Calculated properties

We ran r²SCAN+rVV10 on ordered BaSb₁.₅As₀.₅ [Pm] and found that its average volume per atom is 33.8 Å³ per atom.